Computed values

When a substitutional molybdenum impurity in diamond cubic silicon (charge -1, spin 1/2, about D2d symmetry, nucleus: Mo with 4 Si at 2.41 Å, part of the defect and with the most spin) is calculated with HSE06 hybrid DFT (remark: transition-metal guests' couplings missed their lab check; the orbital term is left out, and may be large), the ⁹⁵Mo hyperfine A-tensor eigenvalue with the smallest absolute value is 3.44 MHz, the intermediate-magnitude principal value of the ⁹⁵Mo hyperfine tensor is 52.9 MHz, the largest-magnitude principal component of the molybdenum-95 hyperfine interaction is 52.9 MHz and the core contribution to the Fermi contact term of ⁹⁵Mo is 15.3 MHz.